Ni3Si in Pm-3m, interstitial I, another low site, I takes a site of Si and pushes that atom out, I next to 12 Ni, host Si/Ni displaced off the lattice sites, 0.02 Å from the nearest ideal Si site by DFT (r2SCAN) -> minimum I-Ni distance 2.45 Å, I displacement from the center of the nearest Ni vacancy 4.2 Å